Crystal	System	Theory	Remark	Molecular E$_{ads}$, negative for exothermic adsorption [eV]
SiOCH model surface of methylated a-SiO$_2$ (2.8 Si-CH$_3$/nm², 1.4 OH/nm²)	PCl3 adsorbed, 1.45 nm² cell	HSE06-D3(BJ)//r2SCAN+rVV10	not checked against measurements; one patch of a glass that a learned potential made; the slab may have a lower form	-0.65